Relaxed structures from a DFT study of interstitial N near the interface of SiO2 on Si(001) (model 2)

They can include metastable forms and reference structures, such as a clean host or a free molecule. Learned potentials proposed many of the starting structures, and made any amorphous part.

A periodic cell (H6NO84Si167, net moment 1 μB), relaxed in r2SCAN:
258
Lattice="12.1738 0 0 0 12.1738 0 0.0833 -0.0539 29.9199" pbc="T T T"
H 12.159 8.191 0.056
Si 9.09 6.94 0.176
Si 7.041 10.741 0.542
Si 4.133 5.253 0.669
O 7.88 7.923 0.657
Si 0.956 0.403 0.819
O 8.641 5.562 0.9
H 3.549 1.234 1.132
Si 10.077 3.004 1.092
O 3.907 6.807 1.061
Si 11.187 7.754 1.075
Si 4.936 1.76 1.224
Si 0.04 4.09 1.226
O 2.068 11.422 1.15
Si 10.929 11.639 1.26
Si 7.345 8.835 1.934
O 3.015 9.106 1.89
Si 6.169 0.052 2.217
Si 8.758 4.599 2.222
Si 1.156 2.332 2.299
Si 4.762 3.763 2.37
Si 3.571 7.656 2.417
Si 9.943 1.147 2.483
Si 12.079 6.072 2.455
Si 11.019 9.649 2.462
Si 2.538 10.567 2.463
Si 6.764 4.288 3.528
Si 5.616 8.011 3.51
Si 7.951 0.667 3.637
Si 9.057 9.194 3.619
Si 4.376 11.504 3.623
Si 2.98 3.012 3.68
Si 1.82 6.684 3.701
Si 10.297 5.47 3.813
Si 0.658 10.225 3.833
Si 11.668 1.815 3.876
Si 6.16 6.14 4.897
Si 3.701 1.175 4.981
Si 7.335 2.494 4.983
Si 2.418 4.848 5.049
Si 9.669 7.36 5.045
Si 4.967 9.725 5.024
Si 8.517 11.001 5.019
Si 0.069 12.113 5.135
Si 10.995 3.667 5.152
Si 1.252 8.435 5.175
Si 5.515 1.854 6.345
Si 4.319 5.498 6.304
Si 1.915 0.576 6.422
Si 9.136 3.049 6.423
Si 7.889 6.717 6.407
Si 11.528 7.9 6.44
Si 3.133 9.105 6.416
Si 6.732 10.375 6.412
Si 10.355 11.555 6.414
Si 0.64 4.283 6.481
Si 6.129 0.042 7.733
Si 4.913 3.686 7.713
Si 9.76 1.217 7.77
Si 1.273 2.417 7.773
Si 8.53 4.887 7.767
Si 12.17 6.099 7.82
Si 3.718 7.281 7.757
Si 7.316 8.545 7.773
Si 10.963 9.744 7.79
Si 2.507 10.937 7.783
Si 7.942 0.613 9.125
Si 11.607 1.806 9.126
Si 3.094 3.076 9.106
Si 6.718 4.269 9.13
Si 1.861 6.731 9.122
Si 5.514 7.92 9.142
Si 9.137 9.139 9.142
Si 0.64 10.358 9.128
Si 4.325 11.61 9.109
Si 10.348 5.471 9.16
Si 0.042 -0.004 10.524
Si 3.7 1.252 10.477
Si 7.308 2.421 10.487
Si 10.973 3.621 10.489
Si 2.466 4.899 10.469
Si 6.152 6.103 10.507
Si 9.752 7.323 10.495
Si 1.245 8.549 10.504
Si 4.923 9.79 10.454
Si 8.564 10.978 10.502
Si 9.143 2.973 11.836
Si 0.627 4.292 11.819
Si 4.299 5.512 11.826
Si 3.088 9.245 11.799
Si 6.731 10.383 11.837
Si 1.889 0.654 11.855
Si 5.492 1.834 11.885
Si 7.979 6.705 11.898
Si 11.563 7.938 11.859
Si 10.392 11.537 11.903
Si 3.731 7.419 13.082
Si 6.062 -0.024 13.247
Si 1.264 2.496 13.183
Si 4.897 3.695 13.22
Si 8.597 4.802 13.181
Si 12.136 6.095 13.182
Si 7.401 8.606 13.207
Si 9.727 1.17 13.258
Si 11.015 9.725 13.314
Si 2.494 11.021 13.253
Si 1.837 6.891 14.325
Si 11.614 1.852 14.506
Si 6.768 4.262 14.546
Si 5.55 7.979 14.477
Si 7.87 0.508 14.621
Si 3.059 3.13 14.583
Si 10.387 5.35 14.627
Si 0.685 10.44 14.642
Si 9.178 9.14 14.703
Si 4.285 11.542 14.71
Si 2.625 5.21 15.662
Si 6.355 6.211 15.799
Si 7.345 2.417 15.887
Si 9.368 7.074 15.877
Si 1.359 8.588 15.924
Si 12.137 0.11 15.957
Si 3.638 1.284 15.963
Si 11.038 3.501 16.073
Si 4.904 9.611 16.064
Si 8.492 10.931 16.148
O 7.843 6.659 16.45
O 12.129 8.398 16.787
Si 4.303 6.13 17.017
Si 0.762 5.418 17.07
Si 10.107 0.168 17.23
Si 5.502 1.965 17.24
Si 9.279 2.471 17.238
N 0.168 3.783 17.237
Si 1.756 0.827 17.297
Si 11.27 7.094 17.282
Si 3.31 8.303 17.295
Si 6.73 9.945 17.53
O 5.117 3.283 18.113
H 2.131 11.92 18.238
O 6.039 0.869 18.314
Si 1.196 2.88 18.311
O 2.564 3.758 18.589
Si 4.06 4.421 18.573
O 9.034 3.189 18.712
O 10.878 7.252 18.857
O 3.056 8.593 18.901
O 10.29 9.85 18.887
Si 6.001 11.586 19.009
Si 10.596 11.398 19.296
Si 7.001 8.383 19.423
O 6.153 6.968 19.467
O 4.506 11.368 19.607
O 0.46 2.813 19.749
Si 10.133 8.441 19.662
O 8.562 8.091 19.805
O 12.127 11.591 19.834
O 4.533 4.892 20.055
Si 8.88 3.041 20.315
O 7.041 11.553 20.255
Si 2.93 8.354 20.503
H 6.408 9.157 20.537
O 9.649 11.838 20.545
Si 5.225 6.246 20.619
O 7.997 1.743 20.661
O 2.339 0.018 20.831
O 1.403 7.975 20.886
Si 8.194 0.186 21.037
O 10.325 2.829 20.99
O 8.164 4.334 20.98
O 4.01 7.25 21.015
O 10.924 8.638 21.049
Si 3.67 11.27 20.983
Si 11.912 2.686 21.178
Si 0.761 12.043 21.176
O 3.263 9.736 21.255
Si 12.193 7.888 21.726
O 0.148 1.24 21.767
O 11.768 6.334 21.767
O 6.172 5.811 21.869
O 0.182 3.809 22.237
O 4.59 11.741 22.219
Si 7.255 4.669 22.29
O 0.656 10.919 22.308
H 8.075 -0.029 22.48
O 6.537 3.294 22.769
Si 12.012 5.23 22.908
O 0.133 8.574 23.2
O 8.166 5.17 23.544
Si 12.218 10.153 23.574
O 1.114 5.741 23.736
Si 4.58 -0.031 23.78
O 4.893 1.542 23.849
O 10.704 10.694 23.793
O 10.755 5.222 23.906
Si 6.076 2.579 24.146
O 3.117 11.822 24.389
Si 9.373 4.745 24.552
O 5.702 11.364 24.626
O 9.488 3.131 24.682
O 8.201 10.594 24.781
O 7.293 1.779 24.875
O 0.942 10.438 24.899
O 3.218 5.165 25.016
O 5.572 6.337 24.958
O 6.298 8.854 24.955
Si 9.721 11.057 25.027
O 5.502 3.728 25.113
O 9.655 0.501 25.22
Si 1.635 5.369 25.201
Si 8.816 1.873 25.438
Si 6.718 10.361 25.354
Si 4.726 5.072 25.509
Si 2.373 10.922 25.495
O 0.946 3.954 25.634
Si 6.033 7.577 25.886
O 3.302 9.66 25.899
O 9.186 5.432 26.016
O 1.29 6.6 26.201
O 10.306 10.158 26.235
O 2.915 2.432 26.527
O 7.381 7.221 26.702
O 0.452 1.531 26.83
Si 1.382 2.882 26.776
O 2.155 11.731 26.875
O 8.801 2.216 27.015
O 4.864 7.884 26.961
O 6.665 10.515 26.985
O 4.718 5.145 27.126
H 3.627 2.601 27.154
Si 8.284 5.997 27.24
Si 3.731 8.969 27.309
O 12.02 8.478 27.496
Si 1.093 7.406 27.595
Si 11.133 9.851 27.577
Si 0.912 0.204 27.674
O 7.308 4.79 27.735
O 12.017 11.182 27.86
O 2.427 8.266 27.956
O 5.435 2.9 28.077
Si 5.775 4.493 28.146
O 1.189 3.656 28.166
O 5.505 0.278 28.272
O 4.414 10.039 28.33
Si 5.832 10.85 28.364
O 9.304 0.14 28.495
Si 8.895 1.708 28.531
O 9.161 6.569 28.487
O 0.909 6.247 28.73
O 10.013 9.769 28.771
Si 5.874 1.661 29.041
O 1.296 0.72 29.165
O 7.47 1.805 29.282
Si 1.328 4.768 29.307
O 9.889 2.64 29.401
O 5.512 5.116 29.606
Si 9.407 11.084 29.587
O 2.898 4.736 29.766

A periodic cell (H6NO84Si167, charge -1), relaxed in r2SCAN:
258
Lattice="12.1738 0 0 0 12.1738 0 0.0833 -0.0539 29.9199" pbc="T T T"
H 12.116 8.166 0.047
Si 9.068 6.938 0.201
Si 7.034 10.734 0.535
Si 4.104 5.226 0.661
O 7.849 7.92 0.651
Si 0.936 0.396 0.809
O 8.601 5.56 0.912
O 3.845 6.776 1.044
H 3.527 1.214 1.091
Si 10.057 2.994 1.077
Si 11.161 7.743 1.086
O 2.042 11.406 1.13
Si 4.912 1.741 1.207
Si 0.02 4.082 1.216
Si 10.91 11.631 1.249
Si 7.312 8.826 1.933
O 2.978 9.083 1.869
Si 6.143 0.037 2.206
Si 8.729 4.577 2.219
Si 1.129 2.32 2.292
Si 4.732 3.738 2.361
Si 3.531 7.633 2.401
Si 2.508 10.548 2.444
Si 9.914 1.137 2.468
Si 12.049 6.055 2.456
Si 10.987 9.644 2.457
Si 6.733 4.258 3.522
Si 5.579 7.984 3.491
Si 7.923 0.651 3.628
Si 9.024 9.178 3.613
Si 4.345 11.481 3.605
Si 2.951 2.99 3.672
Si 1.789 6.664 3.696
Si 10.264 5.447 3.81
Si 0.63 10.212 3.818
Si 11.638 1.8 3.865
Si 6.12 6.11 4.883
Si 3.669 1.149 4.967
Si 7.3 2.467 4.983
Si 2.382 4.824 5.041
Si 9.63 7.338 5.036
Si 4.93 9.698 5.004
Si 8.481 10.984 5.011
Si 10.962 3.645 5.148
Si 0.039 12.095 5.12
Si 1.212 8.418 5.158
Si 5.476 1.819 6.342
Si 4.28 5.467 6.297
Si 1.883 0.555 6.409
Si 9.102 3.025 6.419
Si 7.845 6.689 6.391
Si 11.492 7.879 6.425
Si 3.092 9.083 6.392
Si 6.69 10.348 6.396
Si 10.325 11.533 6.395
Si 0.607 4.26 6.476
Si 6.079 0.001 7.732
Si 4.867 3.649 7.709
Si 3.665 7.259 7.732
Si 9.73 1.186 7.757
Si 1.237 2.39 7.765
Si 8.491 4.865 7.758
Si 12.132 6.08 7.808
Si 7.268 8.515 7.753
Si 10.926 9.722 7.771
Si 2.471 10.911 7.761
Si 7.909 0.569 9.098
Si 11.573 1.775 9.119
Si 3.05 3.036 9.113
Si 6.675 4.24 9.114
Si 10.312 5.452 9.148
Si 1.82 6.709 9.114
Si 5.45 7.906 9.114
Si 9.096 9.104 9.108
Si 0.609 10.335 9.102
Si 4.269 11.572 9.115
Si 7.278 2.377 10.447
Si 3.634 1.203 10.495
Si 10.937 3.598 10.469
Si 2.42 4.872 10.459
Si 6.083 6.092 10.463
Si 9.723 7.31 10.481
Si 1.207 8.538 10.49
Si 4.855 9.749 10.468
Si 8.523 10.927 10.473
Si 12.186 12.13 10.51
Si 5.468 1.784 11.843
Si 9.106 2.931 11.797
Si 0.587 4.256 11.812
Si 4.258 5.479 11.809
Si 7.902 6.713 11.829
Si 3.023 9.198 11.841
Si 6.684 10.353 11.812
Si 1.821 0.604 11.903
Si 11.539 7.938 11.851
Si 10.355 11.483 11.858
Si 8.483 4.8 13.061
Si 12.088 6.078 13.148
Si 3.652 7.347 13.114
Si 9.74 1.117 13.189
Si 1.175 2.462 13.205
Si 4.879 3.64 13.16
Si 7.344 8.588 13.187
Si 6.032 12.116 13.229
Si 10.982 9.715 13.326
Si 2.424 10.959 13.33
Si 10.217 5.439 14.445
Si 1.781 6.761 14.387
Si 7.884 0.498 14.534
Si 11.478 1.943 14.533
Si 3.064 3.055 14.512
Si 6.724 4.24 14.497
Si 5.491 7.954 14.458
Si 9.116 9.16 14.685
Si 4.27 11.522 14.719
Si 0.611 10.382 14.768
Si 2.584 5.029 15.695
Si 7.462 2.414 15.787
Si 6.272 6.178 15.764
Si 9.267 7.102 15.832
Si 12.167 0.209 15.958
Si 3.699 1.299 15.962
Si 10.962 3.853 16.021
Si 1.269 8.412 16.001
Si 4.893 9.591 16.063
Si 8.517 10.995 16.111
O 7.747 6.657 16.397
O 12.184 7.92 16.935
Si 0.785 4.333 16.971
Si 4.242 6.065 17.029
Si 10.138 0.26 17.202
Si 5.642 2.013 17.154
Si 9.371 2.574 17.196
Si 1.839 0.838 17.34
N 11.507 5.243 17.259
Si 3.297 8.269 17.285
Si 11.014 6.849 17.368
Si 6.748 10.028 17.487
O 5.481 3.439 17.931
H 2.22 11.806 18.124
O 6.041 0.961 18.33
Si 1.648 2.904 18.547
O 8.929 3.183 18.684
Si 4.389 4.393 18.651
O 10.478 9.909 18.817
O 10.615 7.241 18.902
O 3.081 8.568 18.898
O 3.119 3.453 19.022
Si 6.028 11.662 18.977
Si 10.664 11.473 19.243
Si 7.048 8.602 19.448
O 6.357 7.109 19.482
O 4.55 11.408 19.606
Si 10.17 8.572 19.673
O 12.187 11.723 19.797
O 0.733 2.912 19.887
O 8.585 8.51 19.989
O 4.993 4.912 20.062
O 7.093 11.63 20.203
Si 8.947 3.06 20.289
Si 3.024 8.329 20.498
H 6.28 9.319 20.491
O 9.704 11.817 20.518
Si 5.468 6.347 20.621
O 8.111 1.77 20.777
O 10.458 2.843 20.799
O 2.393 0.034 20.855
O 1.525 7.894 20.941
Si 8.264 0.185 21.028
O 8.296 4.355 21.027
O 4.149 7.244 20.968
O 11.082 8.715 20.998
Si 3.717 11.273 20.976
Si 12.004 2.726 21.193
O 3.32 9.732 21.232
Si 0.806 12.092 21.165
Si 0.102 7.903 21.721
O 0.2 1.274 21.803
O 11.773 6.37 21.797
O 6.393 5.978 21.912
O 4.636 11.716 22.228
O 0.123 3.826 22.326
Si 7.366 4.733 22.305
O 0.669 10.935 22.263
H 8.128 12.06 22.455
O 6.538 3.405 22.746
Si 12.03 5.279 22.945
O 0.201 8.596 23.198
Si 0.082 10.178 23.543
O 8.252 5.156 23.603
O 1.175 5.767 23.725
Si 4.634 -0.012 23.773
O 4.97 1.56 23.801
O 10.735 10.697 23.774
O 10.824 5.315 24.007
Si 6.13 2.624 24.1
O 3.172 11.876 24.406
Si 9.456 4.758 24.614
O 5.742 11.385 24.643
O 9.618 3.146 24.731
O 7.381 1.836 24.784
O 8.235 10.601 24.781
O 5.607 6.334 24.948
O 6.334 8.858 24.949
O 0.977 10.496 24.865
O 3.257 5.156 25.014
Si 9.758 11.06 25.011
O 5.539 3.718 25.126
O 9.699 0.504 25.212
Si 1.675 5.369 25.189
Si 8.875 1.887 25.418
Si 6.753 10.365 25.353
Si 4.765 5.068 25.505
Si 2.405 10.958 25.482
O 0.983 3.949 25.605
Si 6.058 7.577 25.875
O 3.318 9.679 25.877
O 9.225 5.42 26.08
O 1.321 6.586 26.205
O 10.34 10.154 26.215
O 2.92 2.436 26.578
O 7.394 7.213 26.708
O 0.46 1.527 26.809
Si 1.38 2.887 26.769
O 4.874 7.891 26.931
O 2.174 11.739 26.877
O 8.781 2.198 27
O 6.696 10.506 26.986
O 4.746 5.154 27.121
H 3.629 2.644 27.195
Si 8.294 5.997 27.27
Si 3.745 8.978 27.283
O 12.039 8.474 27.488
Si 1.115 7.405 27.59
Si 11.15 9.848 27.566
Si 0.922 0.207 27.665
O 7.32 4.791 27.769
O 2.445 8.275 27.936
O 12.033 11.179 27.852
O 5.437 2.903 28.078
O 1.123 3.672 28.143
O 5.518 0.276 28.248
Si 5.782 4.494 28.156
O 4.428 10.041 28.31
Si 5.847 10.849 28.354
O 9.293 0.129 28.48
Si 8.886 1.698 28.517
O 9.163 6.579 28.512
O 0.932 6.259 28.737
O 10.018 9.765 28.75
Si 5.872 1.655 29.033
O 1.284 0.729 29.159
O 7.467 1.801 29.28
Si 1.312 4.763 29.298
O 9.884 2.63 29.382
O 5.498 5.111 29.613
Si 9.401 11.072 29.572
O 2.889 4.686 29.732

A periodic cell (H6NO84Si167, charge -1), relaxed in r2SCAN:
258
Lattice="12.1738 0 0 0 12.1738 0 0.0833 -0.0539 29.9199" pbc="T T T"
H 12.12 8.166 0.043
Si 9.07 6.951 0.211
Si 7.029 10.74 0.539
Si 4.098 5.241 0.651
O 7.849 7.93 0.663
Si 0.938 0.4 0.8
O 8.603 5.571 0.918
O 3.848 6.791 1.043
H 3.534 1.227 1.093
Si 10.056 3.001 1.077
Si 11.166 7.753 1.087
O 2.047 11.416 1.134
Si 4.919 1.756 1.204
Si 0.015 4.096 1.215
Si 10.911 11.639 1.245
Si 7.313 8.839 1.941
O 2.982 9.096 1.873
Si 6.147 0.05 2.206
Si 8.731 4.585 2.222
Si 1.131 2.331 2.28
Si 4.735 3.755 2.353
Si 3.534 7.644 2.402
Si 2.512 10.56 2.448
Si 9.918 1.145 2.468
Si 12.051 6.066 2.46
Si 10.993 9.655 2.456
Si 6.734 4.272 3.523
Si 5.581 7.997 3.495
Si 7.928 0.662 3.627
Si 9.031 9.188 3.614
Si 4.35 11.495 3.605
Si 2.953 3.004 3.664
Si 1.792 6.675 3.697
Si 10.267 5.457 3.813
Si 0.632 10.225 3.819
Si 11.644 1.812 3.86
Si 6.124 6.125 4.886
Si 3.673 1.166 4.963
Si 7.304 2.479 4.981
Si 2.388 4.836 5.04
Si 9.632 7.349 5.038
Si 4.933 9.712 5.005
Si 8.487 10.995 5.009
Si 10.968 3.655 5.148
Si 0.044 12.11 5.119
Si 1.213 8.432 5.157
Si 5.48 1.832 6.34
Si 4.285 5.481 6.298
Si 1.889 0.571 6.406
Si 9.107 3.038 6.417
Si 7.848 6.705 6.397
Si 11.495 7.89 6.425
Si 3.092 9.1 6.388
Si 6.697 10.361 6.394
Si 10.329 11.546 6.395
Si 0.612 4.274 6.476
Si 6.087 0.013 7.728
Si 4.878 3.662 7.708
Si 3.662 7.277 7.726
Si 9.732 1.2 7.756
Si 1.246 2.405 7.763
Si 8.494 4.877 7.759
Si 12.135 6.092 7.81
Si 7.268 8.533 7.758
Si 10.932 9.735 7.769
Si 2.478 10.928 7.76
Si 7.909 0.591 9.101
Si 11.579 1.787 9.11
Si 3.063 3.047 9.109
Si 6.682 4.253 9.121
Si 10.312 5.468 9.15
Si 1.824 6.721 9.115
Si 5.439 7.928 9.11
Si 9.1 9.127 9.11
Si 0.617 10.345 9.098
Si 4.283 11.58 9.112
Si 6.064 6.112 10.448
Si 3.667 1.215 10.486
Si 7.283 2.392 10.466
Si 10.939 3.607 10.46
Si 2.432 4.88 10.455
Si 9.716 7.329 10.48
Si 1.219 8.551 10.491
Si 4.854 9.764 10.481
Si 8.521 10.954 10.476
Si 12.197 12.144 10.499
Si 9.116 2.961 11.81
Si 0.593 4.255 11.791
Si 4.261 5.483 11.819
Si 7.866 6.76 11.805
Si 11.541 7.961 11.838
Si 6.684 10.385 11.822
Si 1.86 0.583 11.867
Si 5.475 1.807 11.874
Si 3.03 9.193 11.865
Si 10.363 11.513 11.851
Si 8.427 4.849 13.018
Si 1.249 2.448 13.148
Si 12.11 6.093 13.108
Si 3.664 7.334 13.139
Si 9.745 1.136 13.212
Si 4.871 3.659 13.2
Si 7.331 8.623 13.198
Si 10.983 9.745 13.315
Si 2.432 10.966 13.34
Si 6.041 12.136 13.258
Si 10.185 5.487 14.345
Si 1.79 6.715 14.389
Si 11.617 1.81 14.48
Si 3.051 3.05 14.546
Si 6.729 4.267 14.519
Si 5.503 7.972 14.496
Si 7.894 0.527 14.578
Si 9.118 9.202 14.679
Si 4.273 11.52 14.744
Si 0.599 10.399 14.763
Si 10.889 3.695 15.626
Si 7.438 2.443 15.833
Si 2.464 4.968 15.766
Si 6.339 6.213 15.792
Si 9.378 7.145 15.812
Si 1.174 8.386 15.925
Si 3.66 1.274 15.989
Si 12.213 0.182 16.094
Si 4.859 9.583 16.113
Si 8.514 11.02 16.162
O 7.854 6.684 16.404
Si 0.425 4.495 16.937
Si 4.209 6.036 17
Si 11.475 7.366 17.036
Si 9.407 2.658 17.143
Si 5.596 1.989 17.154
Si 10.131 0.316 17.282
Si 3.209 8.22 17.283
Si 1.925 0.687 17.492
O 12.072 5.944 17.535
Si 6.756 9.992 17.534
N 0.373 3.275 18.014
O 5.433 3.396 17.961
H 2.354 11.52 17.996
O 5.982 0.882 18.279
O 11.347 8.235 18.399
O 9.17 3.454 18.586
Si 4.325 4.374 18.63
Si 1.614 2.63 18.846
O 3.013 3.491 18.908
O 3.009 8.484 18.904
Si 6.025 11.635 19.031
O 8.875 7.837 19.344
Si 7.322 8.39 19.298
O 9.903 10.181 19.276
O 6.307 7.108 19.441
Si 10.277 8.642 19.51
Si 10.5 11.675 19.454
O 4.547 11.362 19.66
O 12.082 11.71 19.879
O 4.944 4.89 20.04
Si 9.127 3.198 20.184
O 7.082 11.757 20.262
O 1.171 2.569 20.422
O 8.066 2.009 20.461
Si 2.994 8.256 20.508
H 7.118 9.183 20.535
Si 5.462 6.311 20.592
O 10.612 2.782 20.683
O 9.679 0.033 20.754
O 11.026 8.499 20.925
O 2.329 12.117 20.915
Si 8.156 0.504 21.034
O 4.154 7.206 20.977
O 1.51 7.808 20.986
Si 3.677 11.21 21.009
O 8.533 4.445 21.062
O 3.306 9.66 21.232
Si 0.742 11.996 21.254
Si 12.057 2.553 21.38
Si 0.06 7.761 21.706
O 6.448 5.924 21.835
O 11.784 6.206 21.769
O 12.216 1.065 22.035
O 0.649 10.721 22.221
Si 7.474 4.734 22.27
O 4.6 11.653 22.257
H 7.899 0.436 22.476
O 12.165 3.666 22.538
O 6.683 3.365 22.689
Si 12.011 5.192 22.995
O 0.075 8.455 23.192
Si 12.223 10.044 23.537
O 8.265 5.192 23.62
O 5.016 1.555 23.733
O 1.187 5.702 23.708
Si 4.623 -0.008 23.778
O 10.732 10.641 23.782
Si 6.182 2.618 24.039
O 10.832 5.368 24.077
O 3.154 11.903 24.416
Si 9.459 4.779 24.638
O 9.62 3.163 24.722
O 5.718 11.399 24.676
O 7.393 1.835 24.797
O 0.997 10.386 24.821
O 8.221 10.639 24.768
O 5.614 6.358 24.917
O 5.561 3.739 25.02
O 3.272 5.154 25.005
O 6.347 8.872 24.961
Si 9.756 11.061 25.001
O 9.726 0.509 25.185
Si 1.69 5.357 25.184
Si 8.898 1.889 25.407
Si 6.75 10.384 25.362
Si 4.792 5.073 25.456
Si 2.393 10.928 25.452
O 1.007 3.944 25.63
Si 6.059 7.583 25.871
O 3.345 9.679 25.854
O 9.221 5.415 26.11
O 1.325 6.593 26.176
O 10.311 10.159 26.223
O 2.917 2.384 26.622
O 7.382 7.203 26.717
O 0.455 1.518 26.808
Si 1.385 2.87 26.787
O 4.87 7.882 26.926
O 2.127 11.691 26.85
O 8.815 2.193 26.992
O 6.708 10.515 26.997
O 4.787 5.137 27.074
H 3.642 2.669 27.189
Si 8.291 6 27.291
Si 3.745 8.978 27.267
O 12.025 8.473 27.473
Si 1.107 7.408 27.562
Si 11.13 9.842 27.566
Si 0.906 0.19 27.656
O 7.337 4.783 27.799
O 2.433 8.285 27.909
O 12.004 11.177 27.86
O 5.437 2.903 28.07
Si 5.79 4.492 28.146
O 1.119 3.653 28.162
O 5.507 0.276 28.254
O 4.428 10.037 28.3
Si 5.843 10.85 28.356
O 9.293 0.125 28.481
Si 8.894 1.696 28.511
O 9.162 6.598 28.524
O 0.924 6.258 28.707
O 10.006 9.755 28.758
Si 5.872 1.657 29.026
O 1.291 0.711 29.145
O 7.468 1.802 29.261
Si 1.302 4.771 29.292
O 9.885 2.628 29.385
O 5.48 5.125 29.59
Si 9.397 11.071 29.574
O 2.879 4.706 29.73
